Computed values

Formula; Symmetry; Method; Result
orthorhombic Rh2YLaGe4; #71; DFT (r2SCAN); ΔEf -0.9 eV/atom
tetragonal Pt6HfY; #123; DFT (r2SCAN); "DOS at the Fermi level (SOC included) 0.43 per eV per atom; E_coh (SOC) 6.21 eV/atom"
tetragonal GaZn2Sr3; #123; DFT (r2SCAN); "mean Bader effective charge QB of Sr 1.25 e; mean Bader effective charge QB of Zn -1.19 e; mean Bader effective charge QB of Ga -1.37 e"
C14 Os2Hf; -; DFT (r2SCAN); "nearest-neighbour spacing d(Os–Os) 2.49 Å; shortest Hf–Os bond length 3.02 Å"
CaRh2PdB; P4/mmm; DFT (r2SCAN); "unscreened intraband plasma energy 3.78 eV; minimum Drude plasma frequency over polarization directions 3.61 eV; energy of the lowest plasmon mode 13.53 eV; percentage of solar radiation absorbed by an opaque slab 44 %; T_lum (film thickness 10 nm) 19 %; energy width ΔE of the hyperbolic window 0.00 eV"
C34H26F2N10O4Pd; P-1; r2SCAN+rVV10; "mean Bader basin volume V_Bader of Pd 15.8 Å3; mean Bader basin volume V_Bader of C 10.6 Å3; mean Bader basin volume V_Bader of O 16.4 Å3; mean Bader basin volume V_Bader of N 11.0 Å3; mean Bader basin volume V_Bader of H 6.3 Å3; mean Bader basin volume V_Bader of F 16.2 Å3"
triclinic C24H26CuO4; #2; r2SCAN+rVV10; net spin moment 0.0 μB per atom
triclinic MoNF3; #2; r2SCAN+rVV10; "∂Eg/∂p -23.6 meV/GPa; theoretical bandgap volume deformation potential αV 0.36 eV; theoretical volume deformation potential of the minimum direct band gap 0.42 eV; B 15.3 GPa"